{"formula": "bare Ti(0001)", "case": "ordered monolayer of the amine C6H7N (R-NH2 → RNH2*, R = phenyl), 4.49 molecules per nm², 2 per cell", "xc": "rev-vdW-DF2", "remark": "r2SCAN+rVV10's magnetism here may be an artefact; not every molecule is bonded to the surface; a ring has leant over, and binds through its carbons; without spin, though the layer may be magnetic", "mean number of bonds to the surface [per molecule]": 6.5, "mean bond length from the molecule's C to the surface's Ti [Å]": 2.32, "bond length from the molecule's N to the surface's Ti [Å]": 2.15}
{"formula": "(111) face of bare platinum", "case": "ordered monolayer of the phosphonic acid C2H7O3P (R-PO(OH)2 → RPO3H* + ½ H2, R = ethyl), 4.28 molecules/nm², 2 per cell", "xc": "rev-vdW-DF2", "mean number of bonds to the surface [per molecule]": 2, "mean bond length from the molecule's O to the surface's Pt [Å]": 2.16}
{"formula": "bare Ta(110)", "case": "ordered monolayer of the phosphonic acid C12H11O3P (R-PO(OH)2 → RPO3H* + ½ H2, R = biphenyl-4-yl), 5.21 molecules per nm², 2 per cell", "xc": "rev-vdW-DF2", "remark": "a proton has passed between the heads, so the equation gives their average form", "mean number of bonds to the surface [per molecule]": 2, "mean bond length from the molecule's O to the surface's Ta [Å]": 2.15}
{"formula": "(0001) face of bare ruthenium", "case": "ordered monolayer of the sulfonic acid C6H6O3S (R-SO3H → RSO3* + ½ H2, R = phenyl), 3.17 molecules/nm², 1 per cell", "xc": "rev-vdW-DF2", "mean number of bonds to the surface [per molecule]": 3, "mean bond length from the molecule's O to the surface's Ru [Å]": 2.21}
{"formula": "(111) face of bare iridium", "case": "ordered monolayer of the carboxylic acid C7HF5O2 (R-COOH → RCOO* + ½ H2, R = pentafluorophenyl), 2.62 molecules/nm², 1 per cell", "xc": "rev-vdW-DF2", "mean number of bonds to the surface [per molecule]": 2, "mean bond length from the molecule's O to the surface's Ir [Å]": 2.10}
{"formula": "bare m-ZrO2(-111) surface", "case": "ordered monolayer of the thiol C6HF5S (R-SH → RS* + H*, R = pentafluorophenyl, H* on a surface anion), 3.38 molecules/nm², 3 per cell", "xc": "rev-vdW-DF2", "mean number of bonds to the surface [per molecule]": 2.33, "mean bond length from the molecule's S to the surface's Zr [Å]": 2.92, "mean bond length from the molecule's F to the surface's Zr [Å]": 2.56}
{"formula": "bare Ga2O3(010) in its β phase", "case": "ordered monolayer of the amine C6H7N (R-NH2 → RNH2*, R = phenyl), 4.37 molecules/nm², 3 per cell", "xc": "rev-vdW-DF2", "mean number of bonds to the surface [per molecule]": 1, "mean bond length from the molecule's N to the surface's Ga [Å]": 2.06}
{"formula": "bare m-WO3(001) surface", "case": "ordered monolayer of the phosphonic acid C7H9O3P (R-PO(OH)2 → RPO3H* + H*, R = benzyl, H* on a surface anion), 1.84 molecules/nm², 1 per cell", "xc": "rev-vdW-DF2", "remark": "protons moved, so the layer isn't quite the equation's product", "mean number of bonds to the surface [per molecule]": 1, "bond length from the molecule's O to the surface's W [Å]": 2.16}
{"formula": "adsorbate-free TiC(100)", "case": "ordered monolayer of the phosphonic acid C6H7O3P (R-PO(OH)2 → RPO3H* + ½ H2, R = phenyl), 3.57 molecules/nm², 1 per cell", "xc": "rev-vdW-DF2", "mean number of bonds to the surface [per molecule]": 2, "mean bond length from the molecule's O to the surface's Ti [Å]": 2.05}
{"formula": "bare WC(0001), ending in W", "case": "ordered monolayer of the carboxylic acid C7H6O2 (R-COOH → RCOO* + ½ H2, R = phenyl), 3.42 molecules per nm², 1 per cell", "xc": "rev-vdW-DF2", "mean number of bonds to the surface [per molecule]": 2, "mean bond length from the molecule's O to the surface's W [Å]": 2.10}
{"formula": "adsorbate-free GaN(10-10)", "case": "ordered monolayer of the amine C6H7N (R-NH2 → RNH2*, R = phenyl), 2.43 molecules/nm², 2 per cell", "xc": "rev-vdW-DF2", "remark": "protons moved, so the layer isn't quite the equation's product", "mean number of bonds to the surface [per molecule]": 1.5, "mean bond length from the molecule's N to the surface's Ga [Å]": 1.96, "bond length from the molecule's C to the surface's Ga [Å]": 2.24}